Simulation summary

At the TASK level, RbZnSb in P6̄m2, #187 shows a CBM effective mass of 0.09 m0. According to HSE06 hybrid DFT, SnZrCl₆ in R3̄, #148 (uniaxial [0001] strain of +1.6%) (remark: without LO-TO splitting) has a highest phonon wavenumber at q = 0 (without LO–TO splitting) of 326 cm⁻¹. According to PET-MAD-S 1.6 (machine-learned potential), BeGeN2 in I-42d has a G_VRH of 153.4 GPa, a Hill-averaged Young's modulus of 367.2 GPa, a C11 of 323.0 GPa, a C12 of 136.4 GPa, a C13 of 137.5 GPa and a C33 of 352.3 GPa. At the N12 level, LuCuO₂ in R3̄m, #166 shows a calculated band gap Eg of 2.6 eV. According to r2SCAN meta-GGA, ordered Ba₀.₅Sr₀.₅F₂ in P4/mmm, #123 (1/1 superlattice) has a density of 4.641 g/cm3, a nearest-neighbor distance averaged over all atoms of 2.563 angstrom, a lattice parameter along the a axis of 4.223 angstrom, a cell length c of 6.037 angstrom, an average distance from Sr to its 8 nearest neighbors of 2.546 angstrom and an average distance from Ba to its 8 nearest neighbors of 2.647 angstrom. At the PET-MAD-S 1.6 (machine-learned potential) level, Mo4InGeC2 in P-6m2 shows a G_VRH of 83.25 GPa, a Hill-averaged Young's modulus of 215.6 GPa, a C11 of 293.0 GPa, a C12 of 132.8 GPa, a C13 of 124.7 GPa and a C33 of 237.7 GPa. At the r2SCAN meta-GGA level, Ni₃Au₃Pd₂ in C222, #21 shows a formation energy per atom of 0.1 eV/atom. According to r2SCAN meta-GGA, ScNbSn in P4/nmm, #129 (keeping the ScNbGe lattice) has a DOS within ~0.2 eV of EF of 0.883 states/eV per atom, a ħω_p (directional average) of 3.965 eV, a Drude plasma frequency for light polarized in the basal plane of 4.253 eV, a free-carrier plasma energy in the c direction of 3.316 eV, an orientationally averaged ρλ figure of merit of 11.20 10⁻¹⁶ Ω m² and a basal-plane resistivity scaling figure of merit (ρ0λ) of 10.38 10⁻¹⁶ Ω m².